First-principles data

Cs4ZrSe4 in I-42m
functional: DFT-PBE
enthalpy of formation: -1.29 eV per atom

AlWF6 in C2/m
functional: r2SCAN+U
enthalpy of formation: -3.04 eV per atom